Computed values

r2SCAN gives barium at the zirconium position in monoclinic zirconia (charge -2) (remark: HSE06 may give another structure) a 2-atom average QTAIM charge for the lower-valued of 2 kinds of O site 2.4 Å from the defect centre of -1.32 e, a Bader charge on a single O atom at 2.4 Å from the defect centre, the higher of 2 distinct values there of -1.27 e, an O Bader charge (one atom, 2.5 Å from the defect center) of -1.33 e, a 2-atom average QTAIM charge for the lower-valued of 2 kinds of O site 2.6 Å from the defect centre of -1.35 e, a Bader charge on a single O atom at 2.6 Å from the defect centre, the higher of 2 distinct values there of -1.29 e and a Zr Bader charge (one atom, 3.4 Å from the defect center) of 2.62 e.

r2SCAN+rVV10 predicts that an unsupported 8-cation-layer (110) slab cleaved from ferroelectric o-HfO2 (Pca21) (polar axis c, with 3 HF taken up on each face per 36 Å² cell) (remark: not checked against measurements) has an average M–OH bond length for surface OH coordinated to 3 cations of 2.26 angstrom, a mean QTAIM charge of surface OH with 3 nearest-neighbour cations of -0.67 e, an average bond length d_avg between surface H2O and its 1 coordinating cation of 2.22 angstrom and an average net charge from Bader analysis of surface H2O coordinated to 1 metal center of 0.06 e.

r2SCAN+rVV10 gives BF3 on bare TiN(111) (Ti termination) (coverage 1.08 per nm², intact) (remark: the slab's magnetism is unchecked; the slab's magnetism is probably much exaggerated) a net charge of the adsorbed species by Bader partitioning of -1.25 e, an adsorption-induced work function change of -0.03 eV and an absolute Hirshfeld spin moment of the adsorbate of 0.19 μ_B.

HSE06 gives Mn5Si3-type Si3Zr5 (space group #193) (r2SCAN structure) a ballistic conductance per unit area across the (0001) plane of 0.315 ×10¹⁵ S/m², a ballistic conductance per unit area across the (10-10) plane of 0.220 ×10¹⁵ S/m², a ballistic conductance per unit area across the (11-20) plane of 0.222 ×10¹⁵ S/m² and a ballistic conductance per unit area across the (10-11) plane of 0.298 ×10¹⁵ S/m².

HSE06 on r2SCAN geometries gives SiGe:P (F-43m, N_P = 3.7×10²⁰ cm⁻³, 1.56% of Si sites) (ordered alloy, periodic array of neutral dopants, at the undoped r2SCAN lattice, no spin-orbit coupling) (remark: not checked against measurements) an E_F − E_C of 0.143 eV.

PBEsol gives the band of the antisymmetric Si-O stretch of O bonded to two Si (one mode per cell) at the reacting site before the step O-SiHCl2* + H2O → O-SiHCl(OH)* + HCl (earlier: SiHCl3 binds at O-H and loses Cl as HCl) on amorphous SiO2 surface carrying 4.1 × 10¹⁴ OH/cm² (1.5 nm² cell) (remark: not checked against measurements; one small patch, and a learned potential made the glass) an infrared intensity I_⊥ (per cell, field perpendicular to the surface plane) of 250 km/mol.

scalar-relativistic r2SCAN predicts that an isolated pair of neutral Al and P atoms (lowest electronic state found, positive if the P end is positive) has a net electric dipole at a pair distance of 1.5 Å of -2.76 D, a net electric dipole at a pair distance of 1.6 Å of -3.09 D, a net electric dipole at a pair distance of 1.8 Å of -3.53 D and a net electric dipole at a pair distance of 2 Å of -2.23 D.

rev-vdW-DF2//r2SCAN+rVV10 predicts that (cyclopentadienyl)tris(dimethylamido)hafnium adsorbed on a full inhibitor layer of butanethiol (bound by BuSH → C4H9* + S* + ½ H2; 2.7 per nm²), less one molecule per cell, on bare W(110) (1.48 nm² cell) (remark: not checked against measurements) has a molecular adsorption energy (negative if bound) of -1.12 eV.